DFT results

crystal  space group  case  theory  remark  result  expt.
HfSnS$_2$Se$_2$  C2/m  -  PBE+D3(BJ)  -  average interlayer spacing 6.004 Å  -
titanium aluminum carbide Ti$_5$Al$_2$C$_3$  R$\bar{3}$m  -  AM05  -  DOS within ~0.4 eV of E$_F$ 0.360 states/eV per atom  -
BaPSe$_3$  P2$_1$/c  (010) surface, t$_{film}$ = 8.1 Å  PBE+D3  doubtful: it includes the strain energy of another functional's geometry  surface formation energy 0.51 J/m^2  -
PtSSe  C2/m  2D slab, 1 ML  DFT (LDA)  -  computed band gap 1.40 eV  -
cadmium selenide  Fm$\bar{3}$m  (110) surface, t$_{film}$ = 9.9 Å  DFT (LDA)  -  surface formation energy 0.71 J/m^2  -
MnP-type platinum monogermanide  -  (100) surface, t$_{film}$ = 8.6 Å  DFT (PBEsol)  -  nearest-neighbor distance averaged over all atoms 2.476 Å; vertical distance between the film's topmost and bottommost nuclei 7.686 Å; shortest interatomic distance 2.442 Å  -
tantalum tin sulfide TaSnS$_4$  P2/m  neutral interstitial tin, 24-atom host supercell, chemical potentials taken from the elemental phases  PBE+D3(BJ)  -  defect formation energy 0.30 eV  -
In3Ga2AlAs6  P3m1  neutral In vacancy (site 3 of 3), 36-atom cell  DFT (r2SCAN)  doubtful  total magnetic moment per cell 0.235 μB; maximum spin magnetic moment on a single atom 0.058 μB  -
calcium cyanamide  R$\bar{3}$m  -  r²SCANh  -  computed largest energy gap near the Fermi level 4.619 eV; computed gap between the highest occupied and lowest unoccupied levels 4.619 eV  -
lithium nitride hydride  I4$_1$/a  (001) surface, t$_{film}$ = 7.4 Å  HSE06@PBE  -  ionization potential 3.22 eV  -
Ge3Si  P-6m2  neutral H interstitial, 32-atom cell, Si-rich  vdW-DF-cx  doubtful: it includes the strain energy of another functional's geometry  defect formation energy 1.63 eV  -
TiSi2C3  I-4m2  -  HSE03  -  computed largest energy gap near the Fermi level 1.438 eV; computed gap between the highest occupied and lowest unoccupied levels 1.438 eV  -
cesium thallium lead bromide CsTl$_3$Pb$_4$Br$_{12}$  Pm  -  DFT (PBE)  -  cell volume per atom 38.2 A^3/atom  -
NaHF2  I4/mcm  Ca substituting for Na, 1 in 8  PET-MAD-S 1.6 (machine-learned potential)  -  substitution energy E$_{sub}$ -0.90 eV  -
crocoite (lead chromate)  -  (001) surface, t$_{film}$ = 3.5 Å  AM05  doubtful  electron affinity (EA) 4.68 eV  -
NbWS$_2$Se$_2$  Cm  2D slab, 1 ML  optB88-vdW  -  cleaving energy 0.46 J/m^2  -
Ge2SiN4  Cc  neutral Si-on-Ge antisite (site 2 of 2), 28-atom cell  HSE03  -  computed largest energy gap near the Fermi level 3.625 eV; computed gap between the highest occupied and lowest unoccupied levels 3.625 eV  -
gallium niobate  C2/m  (100) surface, t$_{film}$ = 6.0 Å  HSE06@PBE  -  electron affinity (EA) 3.09 eV  -
CdO  -  (001) film, about 7 Å thick, with Mn for the outermost Cd  DFT (PBEsol)  -  net magnetic moment μ 1.67 μ_B/atom  -
scheelite SrWO4  I41/a  N substituting for O, 12.5% N  PBE0  doubtful  computed largest energy gap near the Fermi level 2.878 eV  -
Rh3Si2  -  (0001) film, about 10 Å thick, with Co for the outermost Rh  DFT (PBEsol)  -  nearest-neighbor distance averaged over all atoms 2.354 Å; distance between the outermost atomic planes 7.665 Å; nearest-neighbor distance between a substituted site and the rest of the film 2.300 Å  -
orthorhombic barium chloride  Pnma  (010) surface, t$_{film}$ = 9.3 Å  PBE0@PBE  -  computed minimum direct energy gap 7.074 eV  -
hexagonal diamond silicon  P6$_3$/mmc  neutral monovacancy, 48-atom host supercell, chemical potentials taken from the elemental phases  modified Tersoff (force field)  -  defect formation energy 2.82 eV  Si (Fd-3m): vacancy formation energy = 3.85 eV (neutral vacancy)
PtTeSe  -  2D slab  RPBE  doubtful  electron affinity (EA) 3.60 eV  -
NaCuZn2H6  Fm-3m  -  SCAN  -  DOS within ~0.4 eV of E$_F$ 0.090 states/eV per atom; Hill-averaged shear modulus G$_H$ 4.41 GPa; polycrystalline Young's modulus (Hill) 12.94 GPa  -
rhombohedral perovskite BiAlO$_3$  -  (11$\bar{2}$0) surface, t$_{film}$ = 8.1 Å  DFT (PBE)  -  surface formation energy 0.96 J/m^2  -
Pb$_3$Se$_2$Te  Immm  (100) surface, t$_{film}$ = 6.7 Å  DFT (PBE)  -  nearest-neighbor distance averaged over all atoms 3.031 Å; vertical distance between the film's topmost and bottommost nuclei 4.604 Å; shortest interatomic distance 2.979 Å  -
potassium sodium germanide KNaGe$_7$  P3m1  (11$\bar{2}$0) surface, t$_{film}$ = 6.3 Å  DFT (PBE)  -  work function Φ 2.60 eV  -
layered hexagonal aluminum nitride  -  (11$\bar{2}$0) surface, t$_{film}$ = 5.0 Å  PET-MAD-S 1.6 (machine-learned potential)  -  surface formation energy 2.28 J/m^2  -
tin lead chromium oxide SnPbCr$_2$O$_8$  Immm  -  MACE-MPA-0 (machine-learned potential)  -  cell volume per atom 11.8 A^3/atom  -
indium aluminum oxide InAlO$_3$  R3c  (11$\bar{2}$0) surface, t$_{film}$ = 7.7 Å  PBE+D3  -  ionization potential 6.69 eV  -
mercuric sulfide  P6$_3$mc  (10$\bar{1}$0) surface, t$_{film}$ = 7.2 Å  DFT (LDA)  -  ionization potential 5.15 eV  HgS (phase not stated): ionisation energy = 5.9 eV (photoelectric threshold)